{"formula": "Hg3MgSe3Te", "sg": "Amm2", "xc": "r2SCAN-L", "formation energy [eV per atom]": -0.4}
{"formula": "AlIn5N3Sb3", "sg": "Amm2", "xc": "BEEF-vdW", "formation energy [eV per atom]": 0.4}
{"formula": "Pb7Si", "sg": "P-4m2", "xc": "TM", "formation energy [eV per atom]": 0.5}
{"formula": "Al6WMo", "sg": "C2/m", "xc": "rev-vdW-DF2", "remark": "doubtful: it includes the strain energy of another functional's geometry", "formation energy [eV per atom]": -0.2}